Simulation summary

HSE06 gives a near-interface V_Si in the HfO2/SiO2/Si(110) gate stack (0.8 Å into the Si from interface 1, the upper (110) face of Si against SiO2, at a site bonded to 1 O + 3 Si) (remark: one site in one model; one charge is only metastable; includes a wider rearrangement of the stack; this method missed its lab check) an E(+2/0) − E_V, with E_V of Si of -0.20 eV, a CTL (+2/0) depth below the Si CBM of 1.32 eV, a (+2/0) charge transition level above the VBM of amorphous SiO2 of 3.34 eV, a trap depth below the conduction band of amorphous SiO2, +2/0 transition of 4.13 eV, a (+2/0) charge transition level above the VBM of amorphous HfO2 of 2.66 eV and a trap depth below the conduction band of amorphous HfO2, +2/0 transition of 2.90 eV.
r2SCAN molecular dynamics predicts that a primary C recoil in CSi (space group P6_3mc, No. 186) (4H polytype, PKA on one of the inequivalent sites with 4 Si nearest neighbors, 192-atom supercell at 0 K, recoil along [-1 0.52 0.48 0.73], 45° from the direction to a bonded neighbor, impact parameter 0.9 Å with the Si atom 4.3 Å ahead, single trajectory at a PKA energy of 27.1 eV) has a recoil atom kinetic energy after 269.86 fs of 0.32 eV and a recoil atom kinetic energy after 407.57 fs of 0.08 eV.
ωB97M-V/C-PCM//B3LYP-D4 predicts that the aqueous cleavage of the Si-O bond of SiF3-OAl(OH)2(H2O) (a cluster model of a silicate of Al) by HF (3 further explicit waters, etchant at 1 mol/L, associative path) (remark: this method missed its lab check; includes the metal's uptake of water; the metal may hold too few waters; forms with a further bridge, which can be much lower, were left out) has a relative Gibbs energy of intermediate 3 (adduct, 25 °C, separated reactants = 0) of -28.0 kJ mol⁻¹, a ΔG for forming the fourth intermediate, an adduct, from the isolated reactants at 25 °C of -29.8 kJ mol⁻¹, a relative free energy ΔG of the Si–O bond-breaking transition state TS5 at 25 °C (separated reactants taken as zero) of 6.9 kJ mol⁻¹ and a ΔG(separated reactants → product complex) at 25 °C of -10.2 kJ mol⁻¹.
r2SCAN ΔSCF predicts that Ga on Al's site next to Ge on Al's site in wurtzite AlN (space group P63mc) (charge -1, atom: N with 2 Al at 1.85 to 1.87 Å, 1 Ga at 1.94 Å and 1 Ge at 2.01 Å, 1.9 Å from the defect) (remark: such values missed their lab check) has a ΔBE(N 1s) vs. defect-free bulk of -0.61 eV, an initial-state N 1s binding-energy shift with respect to the pristine crystal of -0.09 eV and a final-state contribution to the N 1s core-level shift relative to the perfect crystal of -0.52 eV.
LAK on r2SCAN geometries gives a Ga atom (with a share of the trapped electrons; neighbours O at 1.87, 1.88 and 1.91 Å; nearest metal Ga at 2.43 Å; 2.99 Å from the defect) at interstitial H (charge -1; as a hydroxyl; nearest metals Ga at 2.4 Å, Ga at 2.5 Å, Ga at 2.8 Å, Ga at 3.0 Å and Ga at 3.2 Å) in amorphous gallium zinc oxide with an atomic Ga:Zn ratio of 5:1 (remark: such values missed their lab check; a learned potential made the glass; metals trap two of the electrons; includes a lasting rearrangement of the glass) a ⁷¹Ga QCC (C_Q) of -22.5 MHz and an asymmetry parameter of the nuclear quadrupole interaction of 0.60.
r2SCAN+rVV10 gives Si(OEt)4 adsorbed on Ge(100)-(2×1), with one OH and one H on each dimer, and every OH on the same side of the row (not dissociated, surface concentration 0.78E14 cm-2) a shortest O-H···O hydrogen bond length, from surface H to acceptor O of 1.80 Å and a largest C-O bond length change, adsorbed minus free molecule of 0.026 Å.
r2SCAN on HSE06 geometries gives the N_O-Ca_Ga associate in beta-Ga2O3 (charge +3, spin 1/2, on the O site with 3 Ga at a mean 1.91 Å and the Ga site with 6 O at a mean 2.00 Å, about C1 symmetry, nucleus: N with 2 O at 1.33 to 1.36 Å and 1 Ga at 2.24 Å, part of the defect and with the most spin) a C_Q(¹⁴N) of 4.54 MHz and an integrated spin magnetization in the atom's Voronoi volume of 0.625 electrons.
HSE06 predicts that the Vac_Ga-S_As associate in GaAs (gallium arsenide) (charge 0, spin 1, about Cs symmetry, nucleus: Ga with 4 As at 2.46 to 2.48 Å, 4.5 Å from the atom with the most spin, mean of 2 alike) (remark: the ground state is unsure; the isotropic part lacks core polarization) has a ⁶⁹Ga isotropic hyperfine coupling of 15.2 MHz and a Ga-69 dipolar hyperfine constant A_dip (A∥ = A_iso + 2A_dip) of 5.04 MHz.